With PBE0@PBE, we obtain for Cd at the Mg position in Mg4SnSiO8 in F-43m, No. 216 (1-in-8 replacement) a calculated widest gap near the Fermi level of 4.627 eV and a calculated gap between filled and empty levels of 4.627 eV. Calculations on Pb6SeSTe4 in Cmmm, No. 65 with TPSS (remark: doubtful: the gap is so narrow that the bands may be inverted) yield a mean electron mass of 0.16 electron masses. Calculations on Te at the S position in ordered CdSe0.75S0.25 in P-43m, No. 215 (1-in-4 replacement) with GGA-PBE yield a substitution energy of 0.38 eV. With r2SCAN+rVV10, we obtain for a (001)-oriented surface of Nb3Mo4 in C2/m, No. 12 (7.1 Å thick film) (remark: doubtful: it includes the strain energy of another functional's geometry) a surface energy of 3.37 J/m². With PET-OMat-S+D3(BJ) (machine-learned potential), we obtain for CsKRb2I2Br2 in I-4m2, No. 119 a transverse speed of sound in a polycrystal of 1.277 km/s and an elastic Debye temperature of 118.1 K. With r²SCAN, we obtain for a (100)-oriented surface of Al3PAs2 in I-4m2, No. 119 (4.0 Å thick film) a surface energy of 0.73 J/m². With GGA-PBEsol, we obtain for a (11-20)-oriented surface of ordered PbS0.5Se0.5 in R-3m, No. 166 (6.4 Å thick film) a mean distance to the nearest neighbour of 2.893 Å, a distance between the film's outermost nuclei of 4.200 Å and a shortest distance between two atoms of 2.857 Å. With GGA-PBEsol, we obtain for a 2D sheet of GeCrTe3 a lattice constant a of 6.777 Å, a mean distance to the nearest neighbour of 2.582 Å, a height between the outermost atoms of 3.399 Å and a mean distance from Ge to its 4 nearest neighbours of 2.546 Å. Calculations on a (100)-oriented surface of orthorhombic TiNiSi (9.2 Å thick film) with LDA yield a density of states within about 0.2 eV of the Fermi level of 0.720 states/eV per atom. With rev-vdW-DF2, we obtain for a (010)-oriented surface of orthorhombic PdSn (7.9 Å thick film) a density of states within about 0.2 eV of the Fermi level of 0.497 states/eV per atom. Calculations on a neutral Se-on-Te antisite defect in a sheet of Sb2Se2Te (pure-element reservoirs, 35-atom supercell) with LDA yield a defect formation energy of -0.21 eV. With PET-MAD-S 1.6 (machine-learned potential), we obtain for a (10-10)-oriented surface of HfTi2N3 in P-3m1, No. 164 (5.4 Å thick film) a surface energy of 2.92 J/m². Calculations on a (11-20)-oriented surface of h-scandium mononitride (5.5 Å thick film) with LDA yield an ionization potential of 3.18 eV. With RPBE, we obtain for B1 aluminium nitride a longitudinal speed of sound in a polycrystal of 11.41 km/s, a transverse speed of sound in a polycrystal of 7.207 km/s and an elastic Debye temperature of 1154 K. In experiments on AlN (P63mc), the longitudinal speed of sound is 11350 m/s. In experiments on AlN (wurtzite, P63mc), the transverse speed of sound is 6333 m/s and the Debye temperature is 1150 K. Calculations on Ni3Fe in I4/mmm, No. 139 with r²SCAN yield a density of states within about 0.2 eV of the Fermi level of 0.849 states/eV per atom, a mean Fermi velocity of 2.813 10⁵ m/s, a spin polarisation near the Fermi level of -67.75 % and a largest spin moment on one atom of 3.082 μB. When Ni3Fe (Cu3Au type, Pm-3m) is measured, the ordered moment is 2.97 μB (for Fe, ordered, neutron diffraction). Calculations on a neutral Se vacancy (site 1 of 3) in a sheet of Sn2PtS3Se3 (supercell of 27 atoms) with HSE06@PBE (remark: doubtful) yield an electron affinity of 4.51 eV. Calculations on a (11-20)-oriented surface of wurtzite gallium(III) phosphide in P63mc, No. 186 (9.6 Å thick film) with GGA-PBE (remark: doubtful: it includes the strain energy of another functional's geometry) yield a surface energy of 0.69 J/m². In experiments on GaP (zinc-blende, F-43m), the surface energy is 1.9 J/m² ((110) face). With B3LYP, we obtain for NaLiAg8Cl10 in P-1, No. 2 a calculated band gap of 3.21 eV. Calculations on Sr2HfZrO6 in I4/m with MACE-MPA-0 (machine-learned potential) yield an energy of formation of -3.47 eV per atom. Calculations on W2S5O in I4/mmm, No. 139 with revTPSS (remark: doubtful: it includes the strain energy of another functional's geometry) yield an energy of mixing from WO3 and WS3 in the Pm-3m structure of 43.45 meV/atom. With GFN1-xTB (tight binding), we obtain for ordered Si0.75Ge0.25 in P-4m2, No. 115 an elastic constant C44 of 52.38 GPa. With r²SCAN, we obtain for a (11-20)-oriented surface of TaSiC2 in P3m1, No. 156 (6.4 Å thick film) (remark: doubtful: it includes the strain energy of another functional's geometry) a surface energy of 2.16 J/m². With r²SCAN, we obtain for the (11-20) surface of KLuS2 in R-3m (4.0 Å film) an electron affinity of 2.13 eV. Calculations on MgZnO2 in P3m1 with r²SCAN yield a lattice constant a of 2.998 Å and a lattice constant c of 14.65 Å. Calculations on ordered Al0.25In0.75N in P-43m, No. 215 with PET-OMat-S (machine-learned potential) yield a bulk modulus of 135 GPa. Calculations on ordered Sn0.6Si0.2Ge0.2 in Pm, No. 6 with r²SCAN yield a volume of 29.5 Å³ per atom. Calculations on a (111)-oriented surface of diamond-cubic germanium in Fd-3m, No. 227 (16.4-Å-thick slab passivated with hydrogen) with PBE+SOC yield an electron affinity of 4.05 eV. Calculations on defect chalcopyrite CdGa2Se4 in I-4 with GGA-PBE yield an energy of formation of -0.63 eV per atom. With r²SCAN, we obtain for B at the N position in rock-salt titanium mononitride in Fm-3m, No. 225 (1-in-16 replacement) a substitution energy of 2.61 eV. Calculations on the (001) surface of In in I4/mmm (10.8 Å film) with GGA-PBE yield a work function of 3.98 eV. As measured, In (I4/mmm) has a work function of 4.09 eV (polycrystal, photoelectric effect). Calculations on the (110) surface of Ba2CaMoO6 in Fm-3m (5.9 Å film) with GGA-PBEsol yield an electron affinity of 2.24 eV. With LDA, we obtain for a (10-10)-oriented surface of alpha-gallium(III) nitride (11.0 Å thick film) an ionization potential of 6.06 eV. In experiments on GaN (P63mc), the ionisation energy is 7.5 eV (p-type; sum of electron affinity and band gap).